Computed values

* Co(0001) (clean surface), surface Co atom (bonded to 9 Co, and to 2 Si of the adsorbate; 0.1 Å above the adsorbate-free surface's top heavy atom) beside reacted Si2H6 (split into H4Si2 (on Co) and 2 × H (on Co)), at a coverage of 1.19/nm²: r2SCAN ΔSCF on r2SCAN+rVV10 geometries (remark: its lab check passed, but had no case like this; its calibration, in a metal, may not carry over; other products may be lower; about the mean of a spin-split line) Fermi-referenced Co 2p3/2 XPS binding energy calibrated to a single measured peak 778.48 eV
* amorphous InGaZnO_x (In/Ga/Zn molar ratio 2/1/1), O atom (bonded to 3 In and 1 Zn; 3.14 Å from the defect) at an O vacancy (charge +2; the missing O was bonded to 3 In and 1 Zn; nearest metals In at 2.4 Å, Zn at 2.5 Å, In at 2.6 Å, In at 2.6 Å and In at 3.4 Å): HSE06 on r2SCAN geometries (remark: such values missed their lab check; a learned potential made the glass) ¹⁷O quadrupole coupling constant (C_Q) -2.98 MHz
* bare Mo(110) slab, reaction C4H9S* → C4H9* + S* at a full inhibitor layer of butanethiol (bound by BuSH → C4H9S* + ½ H2; 5.9 per nm²), supercell area of 1.54 nm²: r2SCAN+rVV10 (remark: this method missed its lab check on layers' densities and losses; the products may lie far above their lowest places) reaction energy ΔE, products in the adsorbed state 0.01 eV
* (111)-oriented CoSi2 with a bare surface ending in the atomic planes Si, Co, Si, C atom (bonded to 3 H and Pt; 6.3 Å above the adsorbate-free surface's top heavy atom) of intact adsorbed Pt(MeCp)Me3, at a coverage of 0.91/nm²: r2SCAN ΔSCF on r2SCAN+rVV10 geometries (remark: its lab check passed, but had no case like this; a charge-transfer final state, so the main line may lie higher) Fermi-referenced C 1s XPS binding energy calibrated to a single measured peak 284.21 eV
* amorphous InGaZnO_x (In/Ga/Zn molar ratio 1/1/2), O atom (bonded to 1 In, 1 Ga and 1 Zn; 3.30 Å from the defect) at interstitial H (charge +1; as a hydroxyl; nearest metals Zn at 2.3 Å, In at 2.5 Å, Zn at 2.6 Å, In at 2.7 Å and Zn at 3.2 Å): r2SCAN meta-GGA (remark: not checked against measurements; a learned potential made the glass; without the cell's charged background, about 0.2 eV higher per unit of positive charge; with the core hole its sign may differ) O 1s binding energy shift without final-state effects, relative to the O average in the defect-free film -0.24 eV, O 1s BE shift (initial state only, same atom, defective minus pristine) 0.13 eV
* bare Ru(0001) slab, reaction [C4H9N]H* + HfCp(NMe2)3 → [C4H9N]Hf(C5H5)(NMe2)2* + HNMe2 (HfCp(NMe2)3 = (cyclopentadienyl)tris(dimethylamido)hafnium) at a full inhibitor layer of butylamine (bound by BuNH2 → C4H10N* + ½ H2; 2.5 per nm²), supercell area of 1.57 nm²: rev-vdW-DF2//r2SCAN+rVV10 (remark: not checked against measurements; an unconfirmed saddle) transition-state energy relative to the separated reactants 0.66 eV, activation barrier from the adsorbed state 1.39 eV
* (0001)-oriented α-Al2O3 with a hydroxylated surface, 15.3 bridge-bonded OH per nm², reaction (O)2Al(OiPr)* + H2O → (O)2Al(OH)* + iPrOH (co-reactant's ligand exchange; following O-H* + AlMe2(OiPr) → O-AlMe(OiPr)* + CH4 and then O-H* + O-AlMe(OiPr)* → (O)2Al(OiPr)* + CH4; the grafted Al is bonded to one Al, two O and one OH of the surface), surface supercell of 1.37 nm²: HSE06-D3(BJ)//r2SCAN+rVV10 (remark: not checked against measurements) binding energy before reaction (negative if bound) -0.72 eV, reaction energy from separated reactants to separated products 0.20 eV, E(adsorbed products) − E(separated reactants), before desorption -0.47 eV, product desorption energy 0.67 eV
* Pca2₁ HfO2, (001)-oriented film, +3% biaxial strain: r2SCAN+rVV10 average Bader charge per Hf atom 2.74 e, average Bader charge per O atom -1.37 e
* antiperovskite La3InN (Pm-3m), r2SCAN structure: HSE06 hybrid DFT (remark: without dispersion, so weakly bound layers or chains may lie too far apart) Sharvin conductance per unit area through the (001) plane 0.269 ×10¹⁵ S/m², Sharvin conductance per unit area through the (110) plane 0.283 ×10¹⁵ S/m², Sharvin conductance per unit area through the (111) plane 0.291 ×10¹⁵ S/m²
* silicon (100) surface, 2×1 dimer reconstruction, with one chlorine atom on each dimer atom, reaction Cl* + Si2H6 → SiH3* + SiH3Cl, supercell area 1.18 nm², p_gas = 10 Pa: transition-state theory on rev-vdW-DF2//r2SCAN+rVV10 (remark: this method missed its lab check on sticking probabilities; a higher saddle may lie on the way; a lower, reacted state exists; the saddle covers only part of the step; with estimated vibrations) log10[k(250 °C)/s⁻¹] for the adsorbed precursor state reacting -10.5
* wurtzite aluminum nitride, N monovacancy, spin-polarized, total moment 1 μB at charge state +2 and 0 μB at charge state +1: r2SCAN meta-GGA ΔQ in the one-dimensional configuration coordinate diagram (+2/+1) 2.61 amu^½ Å, largest atomic displacement between the +2 and +1 charge states 0.40 Å
* alpha-quartz silica (P3221), complex of H in an interstitial position and Sn on the Si site, charge +1, C1 symmetry, local vibrational mode: the highest of 2, mainly a stretch of O-H: r2SCAN meta-GGA (remark: rough, as the stretch pulls hard on its neighbours) harmonic frequency shift on replacing the defect's hydrogen with deuterium -899.0 cm⁻¹, harmonic H/D frequency ratio with the defect's H replaced by D 1.372, Δω_harm (¹⁶O → ¹⁸O at an O site 0.99 Å from the defect H) -11.1 cm⁻¹